Computed values

| Compound | Space group | Theory | Result | experimental value |
|---|---|---|---|---|
| rock-salt zinc oxide | - | PBE+D3(BJ) | mass density 6.787 g/cm3; mean NN distance 2.151 Å; cell parameter a 4.302 Å; average of the 2 shortest interatomic distances from the Zn site 2.151 Å | density = 6.91 g/cm³ (rock salt), a = 4.275 Å (rocksalt, high-pressure phase, X-ray diffraction) |
| cubic BaMoO$_{3}$ | - | DFT-PBE | mass density 6.920 g/cm3; mean NN distance 2.204 Å; cell parameter a 4.072 Å; average of the 6 shortest interatomic distances from the Mo site 2.036 Å | density = 7.079 g/cm³ (perovskite type, X-ray cell volume), a = 4.04 Å (perovskite type) |
| copper nickel phosphide (CuNiP) | P$\bar{6}$2m | DFT-PBE | mass density 7.154 g/cm3; mean NN distance 2.369 Å; cell parameter a 6.541 Å; lattice parameter c 2.880 Å; average of the 11 shortest interatomic distances from the Ni site 2.575 Å | - |
| NaGaBr4 | Cmcm | PBE+D3(BJ) | mass density 3.433 g/cm3; mean NN distance 2.463 Å; cell parameter a 10.30 Å; b-axis length 7.472 Å; lattice parameter c 10.37 Å; average of the 4 shortest interatomic distances from the Ga site 2.360 Å | - |
| zirconium tungsten tantalum silicide (ZrW$_{2}$TaSi$_{8}$) | C222 | DFT-r2SCAN | mass density 8.216 g/cm3; mean NN distance 2.520 Å; cell parameter a 4.736 Å; b-axis length 8.570 Å; lattice parameter c 8.610 Å; average of the 14 shortest interatomic distances from the W site 2.874 Å | - |
| Cd3In | Pm-3m | DFT-PBE | mass density 7.836 g/cm3; mean NN distance 3.235 Å; cell parameter a 4.576 Å; average of the 12 shortest interatomic distances from the Cd site 3.235 Å | - |
| Bi1 Ca1 Hf1 O6 Sr1 | F$\bar{4}$3m | DFT-PBE | mass density 6.647 g/cm3; mean NN distance 2.255 Å; cell parameter a 8.484 Å; average of the 6 shortest interatomic distances from the Bi site 2.192 Å | - |
| beryllium bismuth chloride (Be$_{2}$BiCl) | P3m1 | PBE+D3(BJ) | mass density 5.362 g/cm3; mean NN distance 2.283 Å; cell parameter a 4.218 Å; lattice parameter c 5.276 Å; average of the 4 shortest interatomic distances from the Cl site 2.351 Å | - |
| Ba1 O2 S1 V1 | P4/mmm | DFT-PBEsol | mass density 5.593 g/cm3; mean NN distance 2.242 Å; cell parameter a 4.040 Å; lattice parameter c 4.591 Å; average of the 4 shortest interatomic distances from the V site 2.020 Å | - |
| tantalum vanadium sulfide (TaVS$_{5}$) | Pm | DFT-PBEsol | mass density 4.654 g/cm3; mean NN distance 2.282 Å; cell parameter a 4.600 Å; b-axis length 4.143 Å; lattice parameter c 7.345 Å; angle β between the conventional lattice vectors a and c 91.54 ° | - |
| Mg6SeSTe4 | P3 | DFT-r2SCAN | mass density 3.506 g/cm3; mean NN distance 2.616 Å; cell parameter a 7.647 Å; lattice parameter c 7.175 Å; average of the 4 shortest interatomic distances from the Mg site 2.706 Å | - |
| Nb2Mo2S5Se3 | P3m1 | PBE+D3(BJ) | mass density 5.685 g/cm3; mean NN distance 2.476 Å; cell parameter a 3.264 Å; lattice parameter c 24.54 Å; average of the 6 shortest interatomic distances from the Nb site 2.539 Å | - |